DFT results

When the reaction Mo(C6H6)(C6H6·H)* + H2 → Mo(C6H6·H)(H2)* + C6H6 (with further changes of bonds, with the co-reactant's H-H bond parted) on amorphous SiO2 with 4.1 OH per nm², carrying the product of O-H* + Mo(C6H6)2 → O-Mo(C6H6)(C6H6·H)* (1.45 nm² cell) is calculated with HSE06-D3(BJ)//r2SCAN+rVV10 (remark: not checked against measurements; a lower path may exist; from a constrained structure, not a true saddle; one patch of a glass that a learned potential made; the precursor's own reaction is doubtful; the slab has a lower form), the reaction barrier from the adsorbed state is 1.21 eV and the transition-state level, with the zero of energy at the separated reactants is 1.10 eV.

We ran r2SCAN+rVV10 on one CO2 molecule on free-standing monolayer h-BN with a ten-atom hole (two fused rings) whose 8 rim atoms each carry one H (the relaxed defect's two sides differ, and one is called the upper, in its physisorption well on the upper side) and found that its height of its centre of mass above the sheet's mid-plane is 2.04 Å, its COM-to-defect-center distance projected onto the sheet plane is 0.88 Å, its acute angle between the molecule's axis and the sheet's normal is 64 degrees, its sum of the net atomic Bader charges in the molecule is -0.02 e, its minimum distance between O of the molecule and H of the sheet is 2.40 Å and its minimum distance between O of the molecule and B of the sheet is 3.17 Å.

We ran PBEsol on non-polar orthorhombic (Pbcn) HfO2 (clamped to the polar phase's (011) plane at +2% biaxial strain, in its own lowest orientation) (remark: not checked against measurements) and found that its energy relative to the polar orthorhombic Pca2_1 film is 82.6 meV per formula unit.

When β-Ga2O3 (C2/m) with Ge on 4.17% of the Ga sites (1.6×10²¹ cm⁻³) (periodic array of neutral dopants, site beside 4 O, at the undoped r2SCAN lattice, site symmetry m, no spin-orbit coupling) is calculated with r2SCAN (remark: not checked against measurements; another form is close in energy, and other methods may prefer it), the number of free electrons donated by each dopant atom is 1.

When vanadium on the aluminum site in AlN (charge +2, no free-carrier scattering, 1e20 defects/cm³, averaged over directions) is calculated with r2SCAN + T-matrix and Boltzmann transport (remark: this method missed its lab check on dopants that give free carriers), the κL (300 K, defect mass perturbation only) is 246 W m⁻¹ K⁻¹.

We ran r2SCAN on an In atom (bonded to 5 O; 3.86 Å from the defect) at an O vacancy (charge 0; the missing O was bonded to 2 In and 1 Ga; nearest metals In at 1.7 Å, In at 1.8 Å, Ga at 2.2 Å, In at 3.6 Å and Zn at 3.8 Å) in amorphous phase of In-Ga-Zn-O with 10:1:1 cation stoichiometry (remark: not checked against measurements; a learned potential made the glass; it may ionize in a larger cell; with the core hole its sign may differ) and found that its initial-state In 1s binding energy relative to the average for indium in the defect-free film is 0.29 eV and its ΔEB(In 1s, initial state) with respect to the same site in the defect-free cell is 0.09 eV.

We ran HSE06 on monoclinic (P21/c) ZrO2 with Sm on 12.5% of the cation sites and compensating vacancies on 3.12% of the O sites (stress-free, one quasi-random Zr28Sm4O62 cell) and found that its mean static dielectric constant at fixed strain is 19.6, its lowest principal static dielectric constant at constant strain is 17.0, its ε2^S (static, ε1^S ≤ ε2^S ≤ ε3^S, principal values) is 20.1 and its ε_max^S (static, largest principal value) is 21.7.

When a single scandium solute atom on a substitutional site 4.4 Å below the (111) surface of iridium is calculated with rev-vdW-DF2, the height of the scandium atom over the uppermost atoms of the pristine surface is -4.38 Å, the off-center displacement of Sc is 0.02 Å, the r(Sc–nearest Ir) is 2.72 Å, the QTAIM charge of Sc is 1.46 e and the largest atomic displacement in the host lattice is 0.07 Å.

We ran optB88-vdW//rev-vdW-DF2 on cyclo-[CH2CH2CHCHCH] on Si-terminated TaSi2(10-12) (remark: the same calculation in rev-vdW-DF2 missed its lab check) and found that its E_f (vs. CH4(g), H2(g)) is 4.17 eV.

We ran r2SCAN+rVV10 on the reaction Sc* + F* + C2H6(g) → Sc(C2H5)* + HF(g) at a top Sc atom (originally bonded to 5 F) on ScF3(100) at its fivefold site (1.62 nm² cell) (remark: not checked against measurements) and found that its reaction energy of the ligand's uptake is 2.96 eV.

When an O atom (bonded to 4 Zn at 1.92 to 2.07 Å) in InGaZnO4 in the amorphous state (defect-free, quenched sample 3) is calculated with HSE06 on r2SCAN geometries (remark: such values missed their lab check; a learned potential made the glass), the C_Q (e²qQ/h) of ¹⁷O is -2.02 MHz.

When the reactant complex of the gas-phase reaction HfCp2Cl2 + C6H5OH → Hf(OC6H5)Cp2Cl + HCl (singlet; second reactant: a molecular model of a phenolic hydroxyl; surface modeled: an oxidised carbon mask, or a resist) is calculated with ωB97X-D3(BJ), the entropy minus the summed entropies of the isolated reactants, all at 1 bar and 298 K is -177.9 J/(mol K) and the Hirshfeld charge of the first reactant fragment is 0.03 e.

We ran a collision-limit estimate on ωB97M(2)//PBE0-D3(BJ) on the gas-phase reaction SiF3(Me-amd) → SiF2(Me-amd) + F (Me-amd: N,N'-dimethylacetamidinato) (remark: not checked against measurements) and found that its upper-limit estimate of log10(k∞ / s⁻¹) at T = 200 °C is -55.8, its upper-limit estimate of log10(k∞ / s⁻¹) at T = 300 °C is -43.0 and its upper-limit estimate of log10(k∞ / s⁻¹) at T = 400 °C is -33.9.

We ran harmonic transition-state theory on rev-vdW-DF2 on the reaction CH3CH2NHCH3* → CH3CHNHCH3* + H* on Rh(111) (remark: this method missed its lab check on barriers) and found that its log10 of the forward rate coefficient in s⁻¹ at 200 °C is 7.3, its log10 of the forward rate coefficient in s⁻¹ at 300 °C is 8.3, its log10 of the forward rate coefficient in s⁻¹ at 400 °C is 8.9, its log10(k_rev/s⁻¹) at 300 °C, per site at unit coverages is 5.7 and its log10 of the reaction probability per incident gas molecule at 300 °C is 0.0.

When HfCp(NMe2)3 adsorbed on amorphous Si3N4 with 4.3 NH2 and 4.3 NH per nm² (coverage 0.86 per nm², intact) is calculated with r2SCAN+rVV10 (remark: one small patch, and a learned potential made the glass; the surface is metastable, as it has a lower form), the surface deformation energy is 0.05 eV, the energy cost of distorting the adsorbate from its free geometry to its adsorbed geometry is 0.02 eV, the interaction term of the adsorption energy, with adsorbate and surface in their deformed geometries is -1.06 eV and the nonlocal dispersion contribution to the adsorption energy is -0.70 eV.

When an In atom (bonded to 5 O; 2.41 Å from the defect) at interstitial H (charge -1; as a hydroxyl; nearest metals Zn at 2.2 Å, In at 2.4 Å, In at 2.6 Å, Ga at 2.7 Å and Zn at 3.2 Å) in amorphous phase of In-Ga-Zn-O with 4:1:1 cation stoichiometry is calculated with r2SCAN (remark: not checked against measurements; a learned potential made the glass; the structure isn't a minimum in HSE06; metals trap two of the electrons, and in HSE06 such forms are almost never as stable as charge +1; includes a lasting rearrangement of the glass; without the cell's charged background, about 0.2 eV higher per unit of positive charge; with the core hole its sign may differ), the initial-state In 1s binding energy relative to the average for indium in the defect-free film is -0.04 eV and the ΔEB(In 1s, initial state) with respect to the same site in the defect-free cell is 0.07 eV.

When single Sn atom on unsupported graphene with a six-carbon pore, one hexagon in size, whose 6 pore-edge atoms are substituted by O is calculated with r2SCAN+rVV10 (remark: this method missed its lab check), the Eb at the lowest-energy site, relative to the free atom (positive = bound) is 0.62 eV, the lowest-energy-site energy with respect to bulk tin is 2.77 eV and the energy at the global minimum site vs. adatom on the pristine sheet is -0.15 eV.

When an O atom (bonded to 1 Al at 1.84 Å and 2 Zr at 2.06 to 2.10 Å; 1.7 Å from the defect's centre; 1.3 Å into the amorphous ZrO2 from the interface) at an O vacancy (charge +2; 1.7 Å into the amorphous ZrO2 from the interface) in a stack of amorphous Al2O3 capped with amorphous ZrO2 is calculated with r2SCAN ΔSCF on HSE06 geometries (remark: atoms' shifts narrowly missed their lab check; one small model of the interface; includes a wider rearrangement of the stack), the O 1s core-level shift with respect to the mean binding energy in the interior of a-ZrO2 without the defect is 0.87 eV.

When the aqueous conversion of [Hf(NO3)(OH)3(H2O)3] (capped octahedral, singlet, ligand bound by 1 O) to [Hf(NO3)(OH)3(H2O)] (octahedral, singlet, ligand bound by 2 O) (balanced by liquid water; ligand, in any protonation state: nitrate) is calculated with ωB97M-V/SMD//B3LYP-D4 with no outer waters (remark: not checked against measurements), the standard ΔG at 25 °C is -16.5 kJ mol⁻¹.

When gaseous Ni(dmamp)2 (name: bis(1-dimethylamino-2-methyl-2-propoxo)nickel) is calculated with ωB97X-D3(BJ), the vibrational zero-point energy is 11.048 eV.

When the Ia-3 phase of In2O3 with tantalum incorporated at 3.12% of its indium sites (9.5×10²⁰ dopants per cm³) (periodic array of neutral dopants, site beside 6 O, at the undoped r2SCAN lattice, site symmetry 2, no spin-orbit coupling) is calculated with r2SCAN (remark: not checked against measurements; another form is close in energy, and other methods may prefer it), the number of free electrons donated by each dopant atom is 2.

We ran r2SCAN+rVV10 on Ga0.75Sc0.25N with 16.7% cation-site Al doping in the layered-hexagonal (h-BN-type) phase, layers held planar (stress-free, one quasi-random Ga28Sc12Al8N48 cell) and found that its Q_Bader(Ga), mean is 1.68 e, its Q_Bader(Al), mean is 2.51 e, its Q_Bader(Sc), mean is 1.90 e and its Q_Bader(N), mean is -1.87 e.

When the reaction Hf(NMe2)4 → C8H23HfN4* + H* (by C-H scission; Hf(NMe2)4 = tetrakis(dimethylamido)hafnium) at a full inhibitor layer of methoxytrimethylsilane (bound by SiMe3(OMe) → SiC4H11O* + ½ H2; 2.5 per nm²), less one molecule per cell, on clean ruthenium (0001) surface (1.57 nm² cell) is calculated with r2SCAN+rVV10 (remark: not checked against measurements; a higher saddle may lie on the way; an unconfirmed saddle; the inhibitors move aside, over an unknown barrier), the transition-state level, with the zero of energy at the separated reactants is -1.37 eV, the reaction barrier from the adsorbed state is 0.30 eV and the inhibitor-induced shift in transition-state energy (inhibited minus uninhibited surface, each at its best site) is 2.21 eV.

When a shorted capacitor of polar (Pca21) Hf0.5Zr0.5O2 (001) between Mo(110) electrodes (8 cation planes thick, ordered alloy, bcc Mo strained to fit the film, abrupt single-domain model, polarization counted from cubic fluorite, with 1 O added for each outermost cation at its top interface) is calculated with PBEsol on r2SCAN+rVV10 geometries (remark: not checked against measurements), the ΔΦBn (mean of top and bottom interfaces, up minus down polarization) is -0.06 eV and the [E(P↑) − E(P↓)]/A is -0.31 J/m2.

We ran LAK on r2SCAN geometries on an H atom (neighbours In at 1.79 Å (which has 5 O), Zn at 2.02 Å (4 O); nearest O at 2.32 and 2.55 Å) at an O vacancy holding two H (charge 0; as two H on metals; the missing O was bonded to 1 In, 2 Ga and 1 Zn; nearest metals Zn at 1.9 Å, Ga at 2.0 Å, In at 2.2 Å, Ga at 3.0 Å and Ga at 3.2 Å) in amorphous phase of In-Ga-Zn-O with 1:2:1 cation stoichiometry (remark: such values missed their lab check, which had only other elements; a learned potential made the glass; includes a lasting rearrangement of the glass) and found that its nuclear quadrupole coupling constant C_Q of ²H is 0.046 MHz and its quadrupole asymmetry parameter η is 0.27.

We ran PBE0-D3(BJ)//ωB97X-D3(BJ) on Cl⁻ formation from gaseous NbCl5(AsH3) by electron-induced ion-pair dissociation, leaving NbCl4(AsH3)⁺ (remark: not checked against measurements) and found that its thermodynamic threshold energy at 0 K is 6.81 eV.

We ran r2SCAN+rVV10 on the polar Pca2₁ phase of Hf0.5Zr0.5O2 with 12.5 cat.% La and 12.5 cat.% Nb (stress-free, one quasi-random Hf12Zr12La4Nb4O64 cell, uniform polarization reversal through the tetragonal structure) (remark: not checked against measurements) and found that its activation barrier for ferroelectric switching is 13.1 meV per formula unit, its energy difference between the reversed and initial states at fixed dopant positions is -11.4 meV per formula unit and its half of the polarisation reversal 2P_s along the c-axis is 48.8 μC/cm².

We ran RPBE//r2SCAN+rVV10 on the reaction H2O → OH* + H* (dissociative adsorption) on adsorbate-free Mo(110) (1.12 nm² cell) (remark: r2SCAN+rVV10 missed its lab check on barriers) and found that its energy barrier measured from the adsorbed state is 0.54 eV, its ΔE‡ measured from the infinitely separated reactants is 0.25 eV and its reverse barrier is 1.68 eV.

We ran rev-vdW-DF2 on r2SCAN+rVV10 geometries on one Sc atom on freestanding graphene with a single C vacancy surrounded by 3 substitutional N atoms in place of its rim atoms (remark: the same calculation in r2SCAN+rVV10 missed its lab check; an electronic state is unsure) and found that its Eb at the lowest-energy site, relative to the free atom (positive = bound) is 6.24 eV and its energy at the global minimum site vs. adatom on the pristine sheet is -4.69 eV.

When the third intermediate in the aqueous cleavage of the Si-N bond of Si(NH2)2F-NHSiH3 (a cluster model of silicon nitride) by acid hydrolysis with H3O⁺ (4 further explicit waters, etchant at 1 mol/L, associative path; at this point: adduct) is calculated with ωB97M-V/SMD//B3LYP-D4, the bond order (Wiberg) of the Si–N linkage to the departing fragment is 0.45, the IAO partial charge of the central Si is 1.84 e, the IAO charge q(N) of the leaving atom is -0.93 e and the Wiberg index of the Si–O bond just formed is 0.73.

We ran r2SCAN+rVV10 on one Au atom on free-standing monolayer 1H-WSe2 with two neighbouring Se vacancies in the upper face (where it lands from above) (remark: this method missed its lab check) and found that its z − z_mid, with z_mid the mid-plane of the sheet is 1.83 Å.

When a surface Ru atom (bonded to 6 Al and 4 Ru, and to Ta and Cl of the adsorbate; 0.1 Å above the adsorbate-free surface's top heavy atom; one of 2 alike) beside reacted TaCl5 (split into Cl4Ta (on Al and Ru) and Cl (on Al and Ru)) on bare, unpassivated (110) RuAl (coverage 1.00 per nm²) is calculated with RPBE ΔSCF on r2SCAN+rVV10 geometries (remark: its lab check passed, but had no case like this; other products may be lower), the ruthenium 3d5/2 core-electron binding energy shift (ΔCEBE) from the same level in the substrate is 0.50 eV.